Computed values

Calculations on tetragonal MgZnTe₂ (space group #122) (+1% (110) biaxial strain, out-of-plane dimension fixed) with HSE06 yield a calculated lowest direct bandgap of 2.570 eV, a strain-induced change in total energy of 1.860 meV atom⁻¹ and a ⟨σ∥⟩ (tension positive) of 0.932 GPa.

Calculations on LiNbO3-type MgTiO₃ (-1% [112̄0] uniaxial strain) with DD-r²SCANH yield a calculated lowest direct bandgap of 6.039 eV. When unstrained MgTiO3 (R-3) is measured, the band gap is 3.7 eV (298 K).

With HSE06, we obtain for CdHgZn3S3Te2 (space group Cm) a calculated lowest direct bandgap of 1.248 eV.

Calculations on monoclinic PbSnSSe (space group #10) (+1.6% (010) biaxial strain, out-of-plane dimension fixed) with HSE06 yield a calculated lowest direct bandgap of 0.285 eV, a strain-induced change in total energy of 6.207 meV atom⁻¹ and a ⟨σ∥⟩ (tension positive) of 2.109 GPa.